First-principles data

RuTiO₃ in R3̄, rhombohedral by HSE06 (remark: without LO-TO splitting) → maximum zone-center phonon frequency (no LO-TO splitting) 639 1/cm